| compound | symmetry | method | density [g cm⁻³] | mean nearest-neighbour (NN) spacing [Å] | unit cell dimension a [Å] | b [Å] | c-axis lattice parameter [Å] | β angle of the conventional unit cell [deg] |
|---|---|---|---|---|---|---|---|---|
| SnGe3O4 | Pm, monoclinic | r²SCAN+rVV10 | 5.159 | 1.934 | 4.593 | 3.081 | 9.112 | 90.76 |